Computed values

Task: estimate the rev-vdW-DF2//r2SCAN+rVV10 result for the reaction N-H* + AlHMe2 → N-AlMe2* + H2 (first ligand exchange) on AlN(10-10) with NH2 on every surface Al and H on every surface N, one per atom (periodic surface cell, 0.93 nm²) (remark: not checked against measurements).
Answer: adsorption energy before reaction (negative if bound) -1.51 eV, reaction energy (from the separated reactants to the separated products) -1.87 eV, reaction energy (from the separated reactants to the separated products, at the best site found) -2.13 eV and reaction energy (from the separated reactants to the adsorbed products, before desorption) -0.82 eV

Q: What does HSE06-D3(BJ)//r2SCAN+rVV10 give for the etch step (*Ge)(*Si)GeF2 + HF(g) → (*Ge)GeF3 + *SiH (HF breaking the Ge-Si back bond; once the site has reacted with 1 F2) on F-terminated Si0.5Ge0.5(100)-(2×1) with one F per dimer atom (at the Ge (initially F 1.72/1.78 Å, Si 2.40 Å, Ge 2.43 Å) where the 2.40 Å bond breaks, 1.22 nm² cell area) (remark: not checked against measurements; one random arrangement of the alloy)?
A: The adsorption energy before reaction (negative if bound) is -0.42 eV and the reaction energy (from the separated reactants to the product) is -0.04 eV.

Q: What does RPBE//r2SCAN+rVV10 give for the reaction B(C2H5)3(g) + NH2* → NH(B(C2H5)2)* + C2H6(g) (exchange with a surface group; the two bonds swap partners) at a surface Ga atom on otherwise clean GaN(10-10) (a neighbouring N bears H, 1.32 nm² cell) (remark: not checked against measurements)?
A: The adsorption energy before reaction (negative if bound) is -0.28 eV, the reaction energy (from the separated reactants to the separated products) is -0.96 eV, the reaction energy (from the separated reactants to the adsorbed products, before desorption) is -0.75 eV and the desorption energy of the gaseous product is -0.21 eV.

Q: What does rev-vdW-DF2//r2SCAN+rVV10 give for the reaction O-SiH(NMe2)2* + H2O → O-SiH(NMe2)(OH)* + HNMe2 (co-reactant's ligand exchange; following O-H* + SiH(NMe2)3 → O-SiH(NMe2)2* + HNMe2; the grafted Si is bonded to one O of the surface) on hydroxylated monoclinic HfO2 (-111) with terminal and bridging OH densities of 2.3 and 2.3 nm⁻² respectively (slab area 1.31 nm² per cell) (remark: not checked against measurements)?
A: The adsorption energy before reaction (negative if bound) is -1.25 eV and the reaction energy (from the separated reactants to the separated products) is -0.98 eV.

Task: estimate the RPBE//r2SCAN+rVV10 result for the ligand transfer O* + CF4 → O-CF3* + F*, which hands F to a top Y atom (originally bonded to 5 O) on bare bixbyite Y2O3(111) (1.94 nm² cell) (remark: not checked against measurements).
Answer: adsorption energy before reaction (negative if bound) 0.18 eV

Task: estimate the RPBE//r2SCAN+rVV10 result for the reaction La-O-H* + SiH(NMe2)3 → La-O-SiH(NMe2)2* + HNMe2 (next cycle's ligand exchange; following O-H* + LaCp3 → O-La(C5H5)2* + CpH and then O-La(C5H5)2* + H2O → O-La(C5H5)(OH)* + CpH and then O-La(C5H5)(OH)* + H2O → O-La(OH)2* + CpH; the grafted La is bonded to two O and two OH of the surface) on α-cristobalite SiO2(101) with a single-silanol density of 4.9 nm⁻² (slab area 1.63 nm² per cell) (remark: not checked against measurements; the reference surface relaxed to a lower form; the starting fragment isn't quite the equation's).
Answer: adsorption energy before reaction (negative if bound) 0.05 eV and reaction energy (from the separated reactants to the separated products) -0.61 eV

Q: What does r2SCAN+rVV10 give for the reaction Si-H* + SiH2(NMe2)2 → Si-SiH2(NMe2)* + HNMe2 (ligand exchange on a hydrogen-ended surface) on Si(100)-(2×1), with one H on each dimer atom (1.18 nm² cell) (remark: not checked against measurements)?
A: The adsorption energy before reaction (negative if bound) is -0.51 eV and the reaction energy (from the separated reactants to the separated products) is 0.24 eV.

Task: estimate the RPBE//r2SCAN+rVV10 result for the reaction AsH3(g) + CH3* → AsH2* + CH4(g) (exchange with a surface group; the molecule's H atom bonds to the surface group's C atom, and the rest of the molecule stays on the surface) at a surface Ga atom on otherwise clean (110)-oriented GaAs surface (neighbouring As capped by H, 1.35 nm² simulation cell) (remark: not checked against measurements).
Answer: adsorption energy before reaction (negative if bound) -0.02 eV, reaction energy (from the separated reactants to the separated products) -0.84 eV, reaction energy (from the separated reactants to the adsorbed products, before desorption) -0.67 eV and desorption energy of the gaseous product -0.17 eV